Computed values

Compound & Space group & System & Method & Density of states within about 0.4 eV of the Fermi energy [states/eV per atom] \\
\hline
orthorhombic Cu$_5$PtZn$_6$ & Immm, #71 & neutral Cu-on-Zn antisite defect (next to 7 Cu, 1 Pt and 4 Zn), cell size N$_{atoms}$ = 36 & GGA-PBEsol & 0.278 \\
orthorhombic Au$_6$In$_2$SbSn & Pmm2, #25 & - & GGA-PBEsol & 0.369 \\